Simulation summary

NaYTl2Cl6 in No. 148, point defect Tl_Y⁰, 40-atom host supercell, chemical potentials taken from the elemental phases; PET-OMat-S (machine-learned potential); formation energy: 6.65 eV